{"formula": "amorphous SiO2 with 4.1 OH/nm²", "case": "MoOCl4 adsorbed on a full inhibitor layer of acetic acid (bound by AcOH + OH* → C2H3O2* + H2O; 3.4 per nm²), less one molecule per cell,, cell footprint 1.45 nm²", "xc": "rev-vdW-DF2//r2SCAN+rVV10", "remark": "not checked against measurements; one patch of a glass that a learned potential made; the slab has a lower form", "ΔE_ads for the molecularly adsorbed state (negative = stable) [eV]": -0.80}
{"formula": "bare (111) face of copper", "case": "tricarbonyl(2,3-dimethylbutadiene)ruthenium adsorbed on a full inhibitor layer of acetylacetone (enol) (bound by Hacac → C5H7O2* + ½ H2; 2.7 per nm²), cell footprint 1.48 nm²", "xc": "r2SCAN+rVV10", "remark": "not checked against measurements; the inhibitors move aside, over an unknown barrier", "ΔE_ads for the molecularly adsorbed state (negative = stable) [eV]": -0.61}
{"formula": "amorphous Al2O3 with 7.2 OH per nm²", "case": "Mo(CO)6 adsorbed on a full inhibitor layer of 1,2,4-triazole (bound by triazole + OH* → C2H2N3* + H2O; 2.7 per nm²), less one molecule per cell,, 1.11 nm² cell", "xc": "HSE06-D3(BJ)//r2SCAN+rVV10", "remark": "not checked against measurements; one patch of a glass that a learned potential made; the slab has a lower form", "ΔE_ads for the molecularly adsorbed state (negative = stable) [eV]": -0.67}
{"formula": "bare Ru(0001)", "case": "bis(ethylcyclopentadienyl)ruthenium adsorbed on a full inhibitor layer of trimethylamine (bound by NMe3 → C3H8N* + ½ H2; 3.2 per nm²), 1.57 nm² cell", "xc": "rev-vdW-DF2//r2SCAN+rVV10", "remark": "not checked against measurements", "ΔE_ads for the molecularly adsorbed state (negative = stable) [eV]": -0.68}
{"formula": "bare (110) face of molybdenum", "case": "H2O adsorbed on a full inhibitor layer of bis(dimethylamino)dimethylsilane (bound by SiMe2(NMe2)2 → SiC6H17N2* + ½ H2; 2.0 per nm²), cell footprint 1.54 nm²", "xc": "r2SCAN+rVV10", "remark": "this method missed its lab check on layers' densities and losses; includes a rearrangement of the surface", "ΔE_ads for the molecularly adsorbed state (negative = stable) [eV]": -0.40}
{"formula": "clean (100) surface of TiN", "case": "bis(ethylcyclopentadienyl)ruthenium adsorbed on a full inhibitor layer of thiophene (bound by thiophene → C4H3S* + ½ H2; 3.9 per nm²), less one molecule per cell,, cell footprint 1.78 nm²", "xc": "rev-vdW-DF2//r2SCAN+rVV10", "remark": "not checked against measurements", "ΔE_ads for the molecularly adsorbed state (negative = stable) [eV]": -1.00}
{"formula": "amorphous Si3N4 with 4.3 NH2 and 4.3 NH per nm²", "case": "bis(ethylcyclopentadienyl)ruthenium adsorbed on a full inhibitor layer of trichloro(propyl)silane (bound by Si(nPr)Cl3 + H* → SiC3H7Cl2* + HCl; 2.6 per nm²), less one molecule per cell,, 1.16 nm² cell", "xc": "HSE06-D3(BJ)//r2SCAN+rVV10", "remark": "not checked against measurements; one patch of a glass that a learned potential made; the slab has a lower form", "ΔE_ads for the molecularly adsorbed state (negative = stable) [eV]": -0.80}
{"formula": "amorphous HfO2 with 6.7 OH/nm²", "case": "tricarbonyl(trimethylenemethane)ruthenium adsorbed on a full inhibitor layer of (dimethylamino)trimethylsilane (bound by SiMe3(NMe2) + H* → SiC3H9* + C2H7N; 2.5 per nm²), less one molecule per cell,, cell footprint 1.19 nm²", "xc": "HSE06-D3(BJ)//r2SCAN+rVV10", "remark": "not checked against measurements; one patch of a glass that a learned potential made", "ΔE_ads for the molecularly adsorbed state (negative = stable) [eV]": -0.91}
{"formula": "bare (110) face of tungsten", "case": "ZrCl4 adsorbed on a full inhibitor layer of butanethiol (bound by BuSH → C4H9* + S* + ½ H2; 2.7 per nm²), cell footprint 1.48 nm²", "xc": "r2SCAN+rVV10", "remark": "not checked against measurements", "ΔE_ads for the molecularly adsorbed state (negative = stable) [eV]": -0.93}